DFT results

Compound; Space group; Case; Theory; Remark; Result
Hf4C2AsTe; P-6m2; -; BEEF-vdW; -; ΔHf -0.90 eV per atom
Cu2CdSiSSe3; Cm; +0.8% axial strain in the [100] direction; PBE0; -; volume 21.9 Å^3/atom
TiPt2Al; Fm-3m; -; r²SCAN; -; ΔHf -1.01 eV per atom
HfVGe; P4/nmm; -; PBEsol; -; "density 10.41 g/cm3; average nearest-neighbor distance ⟨dNN⟩ 2.612 Å; a 3.658 Å; cell parameter along the c axis 7.204 Å; average nearest-neighbor distance at the 9-coordinate Ge site 2.655 Å"
Sc2Si; P4/nmm; -; LDA; -; DOS near EF (about ±0.2 eV) 0.890 states/eV per atom
CaBr2 (calcium bromide); R-3m; -; M05; -; calculated band-gap energy 6.90 eV
MgCdZn3Se5; Imm2; -; PBEsol; -; "mh* (harmonic average over directions) 0.290 m_0; Voigt–Reuss–Hill shear modulus 21.70 GPa; aggregate Young's modulus Y (VRH) 57.91 GPa; ν_VRH 0.334; longitudinal sound velocity vl (polycrystalline) 4.176 km/s"
Ti2V3Cr; R-3m; -; HSE12s; -; DOS near EF (about ±0.2 eV) 0.965 states/eV per atom
NbRuPdCu; Pmmm; -; HSE06; -; calculated band-gap energy 0.00 eV
MgZnHg4Se4Te2; Cm; -; sX-LDA; -; calculated band-gap energy 0.52 eV
In5AlSb4As2; P3m1; -; r²SCAN50; -; volume 30.6 Å^3/atom
Li5AgH4At2; C222; -; DSH; -; calculated lowest direct band-gap energy E_dir 3.486 eV
Al5As2Sb3; R-3m; -2% biaxial strain in the (11-20) plane; PET-OMAD-S (machine-learned potential); -; lowest optical phonon frequency at Γ (imaginary shown as negative) 51.50 cm-1
Sc4CS2; Cmmm; -; SevenNet-l3i5 (machine-learned potential); -; lowest optical phonon frequency at Γ (imaginary shown as negative) 99.40 cm-1
MgHfIrIn; F-43m; -; PBEsol+D3(BJ)-ATM; -; "lowest optical phonon frequency at Γ (imaginary shown as negative) 135.1 cm-1; optical anisotropy Δn (ne − no) 0.000"
Li2CdSiSeSTe2; Cm; -; PBEsol; -; "speed of sound (shear waves, polycrystal) 1.779 km/s; Debye characteristic temperature from elastic data 201.8 K"
Mg4ZnO5; I4/mmm; at 12 GPa; HSE06+BSE; -; "binding energy Eb of the lowest-energy direct exciton 0.478 eV; EX (lowest bright state) 5.731 eV; refractive index at 589 nm including excitonic effects 1.842"
HgGa4P4Te; R3m; -; AM05; -; DOS near EF (about ±0.2 eV) 0.054 states/eV per atom
Ti4Cr; I4/m; -; SevenNet-l3i5 (machine-learned potential); -; incompressibility 108 GPa
Cd3SSeTe; Cm; -; Stillinger-Weber (force field); -; lowest optical phonon frequency at Γ (imaginary shown as negative) 77.50 cm-1
LaYGaSn; Amm2; at the lattice parameters of LaYGaAl; HSE06; -; calculated band-gap energy 0.00 eV
PbSe2 (lead diselenide); Pa-3; ε_biax = -1.2% in the (111) plane; HSE06; without LO-TO splitting; highest optical phonon frequency at Γ 283 cm-1
In2PdNi; P4/mmm; [001]–[100] shear strain: +6.75%; PBEsol; without LO-TO splitting; highest optical phonon frequency at Γ 214 cm-1
Ag2HgGeSe4; I-42m; -; PET-OMAD-S (machine-learned potential); -; volume 21.3 Å^3/atom